Simulation summary

* Cs₂KTlBr₆ in Fm-3m: HSE06, on r2SCAN+rVV10's cells HSE06 bandgap pressure coefficient dE_g/dP 115.6 meV per GPa